First-principles data

* SnSi4C2Ge3 [Cm, #8], +1% biaxial strain in the (001) plane: PBE+D3 calculated electronic band gap 0.0 eV
* TaVN2 [P4/mmm, #123], at 5 GPa: r²SCAN+rVV10 calculated electronic band gap 0.0 eV
* ordered W0.8Mo0.2N [P-6m2, #187]: WC calculated electronic band gap 0.0 eV
* lead dichloride, two-dimensional (2D) nanosheet: HSE06 calculated electronic band gap 4.0 eV
* InGaSSe, sheet: HSE06@PBE calculated electronic band gap 2.1 eV
* ordered Ga0.5Al0.5Sb [R3m, #160], -1.5% uniaxial strain along [0001]: PBEsol (remark: doubtful: the gap is so narrow that the bands may be crossed or inverted) calculated electronic band gap 0.1 eV
* cubic diamond (carbon): LDA calculated electronic band gap 4.2 eV; vs measured: band gap 5.6 eV (diamond, 300 K)
* LiYInP2 [Pmmm, #47], on the lattice of LiYAgP2: PBE calculated electronic band gap 0.0 eV
* trizinc diantimonide [Pn-3m, #224]: HSE06 calculated electronic band gap 0.0 eV
* YSc6AlN8 [C2/m], +0.8% uniaxial strain along [001]: PBE calculated electronic band gap 0.2 eV
* ordered Si0.5Ge0.5 [Pmma, #51], +1% biaxial strain in the (001) plane, other dimensions held: HSE06@PBE calculated electronic band gap 0.8 eV; vs measured: Si0.5Ge0.5 (alloy, amorphous): optical gap 1.43 eV (film, hydrogenated a-Si,Ge:H, about 50 at.% Ge, magnetron sputtered, Tauc plot)
* ordered Ga0.5Al0.5N [P3m1, #156], -0.8% biaxial strain in the (0001) plane: HSE06@PBE calculated electronic band gap 4.0 eV
* CoCuRh4O8 [F-43m, #216]: r2SCAN calculated electronic band gap 0.0 eV
* In3P2As [Cc], -1% uniaxial strain along [001]: PBE calculated electronic band gap 0.3 eV
* In2GaAlN4 [P3m1], +1.5% biaxial strain in the (11-20) plane, other dimensions held: HSE06@PBE calculated electronic band gap 1.3 eV
* zincblende indium(III) phosphide: SCAN calculated electronic band gap 1.0 eV; vs measured: band gap 1.35 eV (300 K)
* Li3SI [R3, #146]: GW (G0W0 from PBE) calculated electronic band gap 5.1 eV
* HfSnS4 [P-3m1, #164], +2.4% biaxial strain in the (0001) plane, other dimensions held: PBE0 calculated electronic band gap 2.5 eV
* Ti2SnO6 [C222, #21]: r2SCAN calculated electronic band gap 4.1 eV
* ordered Sc0.6In0.4N [I4/mmm, #139], +3% biaxial strain in the (001) plane, other dimensions held: RPBE calculated electronic band gap 0.6 eV
* Be2AlN2Cl [P-6m2, #187]: r2SCAN calculated electronic band gap 1.5 eV
* CuPt-type Ga0.5In0.5As: LDA (VWN) calculated electronic band gap 0.0 eV; vs measured: Ga0.5In0.5As (alloy, F-43m): band gap 0.81 eV
* Sc3InN4 [C2/m], +2% biaxial strain in the (001) plane, other dimensions held: PBEsol calculated electronic band gap 0.9 eV
* ZrTi2N3 [Immm, #71]: LDA calculated electronic band gap 0.0 eV